At the PBEsol on r²SCAN+rVV10 geometries level, a shorted capacitor of wurtzite Al0.67Sc0.33N (0001) between W(110) electrodes (8 cation planes thick, ordered alloy with zigzag chains of the rarer cation, bcc W strained to fit the film, abrupt single-domain model, with 1/3 N added for each outermost cation at its top interface, polarized toward the top interface) (remark: the same calculation in HSE06 missed its lab check) shows a Φ_n (P pointing away from the interface) of 0.73 eV, a Schottky barrier for electrons Φ_Bn (P toward the contact) of 1.32 eV, a hole barrier height for polarization directed away from the interface of 2.13 eV and a φ_Bp at the interface where P points from the film into the electrode of 1.54 eV. According to r²SCAN+rVV10, a shorted parallel-plate capacitor made of (0001)-oriented WZ Zn0.67Mg0.33O and (001)-oriented, rhodium-terminated RhAl electrodes (8-cation-layer monodomain film, minority cations ordered in zigzag chains, sharp interfaces, CsCl-structure RhAl electrodes strained to the film lattice) (remark: the same calculation in HSE06 missed its lab check; the electrode is strained by up to 5.8%) has a Φ_n (P pointing away from the interface) of 0.31 eV, a Schottky barrier for electrons Φ_Bn (P toward the contact) of 0.53 eV, a hole barrier height for polarization directed away from the interface of 1.84 eV and a φ_Bp at the interface where P points from the film into the electrode of 1.62 eV. According to PBEsol in Quantum ESPRESSO on r²SCAN+rVV10 geometries, a shorted capacitor of polar (Pca21) Hf0.5Zr0.5O2 (001) between N-ended WN(0001) electrodes (8 cation planes thick, ordered alloy, NiAs-type WN strained to fit the film, abrupt single-domain model, polarization counted from cubic fluorite) (remark: the same calculation in HSE06 missed its lab check; the electrode is strained by up to 7.2%; the relaxation didn't fully converge; an electrode reconstructed) has a Φ_n (P pointing away from the interface) of 0.95 eV, a Schottky barrier for electrons Φ_Bn (P toward the contact) of 2.79 eV and a φ_Bp at the interface where P points from the film into the electrode of 1.30 eV. At the TASK on r²SCAN+rVV10 geometries level, a ferroelectric o-phase (Pca21) Hf0.5Zr0.5O2 (001) layer between two grounded O-terminated IrO2 (100) contacts (8 cation planes thick, ordered alloy, rutile IrO2 strained to fit the film, abrupt single-domain model, polarization counted from cubic fluorite, with 1 O added for each outermost cation at its top interface, polarized toward the top interface) (remark: the same calculation in HSE06 missed its lab check; carriers spilled into the film in r2SCAN+rVV10, so barriers and fields reflect a pinned band edge, not the interface) shows a Φ_n (P pointing away from the interface) of 4.36 eV, a Schottky barrier for electrons Φ_Bn (P toward the contact) of 5.85 eV, a hole barrier height for polarization directed away from the interface of 1.02 eV and a φ_Bp at the interface where P points from the film into the electrode of -0.46 eV. At the r²SCAN+rVV10 level, a shorted parallel-plate capacitor made of (0001)-oriented WZ Ga0.67Sc0.33N and (111)-oriented, nitrogen-terminated HfN electrodes (thickness = 8 cation planes, lower-concentration cation in ordered zigzag chains, misfit strain applied to the rock-salt HfN electrodes, abrupt interfaces and a single domain assumed) (remark: the same calculation in HSE06 missed its lab check; an electrode reconstructed) shows a Φ_n (P pointing away from the interface) of 2.81 eV, a Schottky barrier for electrons Φ_Bn (P toward the contact) of 1.23 eV, a hole barrier height for polarization directed away from the interface of 0.60 eV and a φ_Bp at the interface where P points from the film into the electrode of 2.18 eV. According to RPBE on r²SCAN+rVV10 geometries, a shorted capacitor of polar (Pca21) Hf0.5Zr0.5O2 (001) between Ti-ended TiN(111) electrodes (8 cation planes thick, ordered alloy, rock-salt TiN strained to fit the film, abrupt single-domain model, polarization counted from cubic fluorite, with Ru in place of the metal of the electrode's first plane at its top interface, polarized toward the top interface) (remark: the same calculation in HSE06 missed its lab check) has a Φ_n (P pointing away from the interface) of 1.00 eV, a Schottky barrier for electrons Φ_Bn (P toward the contact) of 2.47 eV, a hole barrier height for polarization directed away from the interface of 3.21 eV and a φ_Bp at the interface where P points from the film into the electrode of 1.75 eV. According to LDA on r²SCAN+rVV10 geometries, an orthorhombic (Pca2_1) Hf0.5Zr0.5O2(111) ferroelectric capacitor with Ru(0001) electrodes at zero bias (thickness 6 cation planes, ordered alloy, hcp Ru electrodes strained onto the film, abrupt single-domain, P with respect to cubic fluorite, top interface with its first electrode layer replaced by Mo, P directed toward the top) (remark: the same calculation in HSE06 missed its lab check) has a Φ_n (P pointing away from the interface) of 1.45 eV, a Schottky barrier for electrons Φ_Bn (P toward the contact) of 1.05 eV, a hole barrier height for polarization directed away from the interface of 2.52 eV and a φ_Bp at the interface where P points from the film into the electrode of 2.92 eV. At the r²SCAN+rVV10 level, an orthorhombic (Pca2_1) ZrO2(001) ferroelectric capacitor with Au(111) electrodes at zero bias (monodomain ferroelectric 8 cation layers thick, fcc Au strained to be commensurate with it, sharp interfaces, zero of polarization at cubic fluorite) (remark: the same calculation in HSE06 missed its lab check; an electrode reconstructed) shows a Φ_n (P pointing away from the interface) of 2.65 eV, a Schottky barrier for electrons Φ_Bn (P toward the contact) of 2.85 eV, a hole barrier height for polarization directed away from the interface of 1.82 eV and a φ_Bp at the interface where P points from the film into the electrode of 1.63 eV.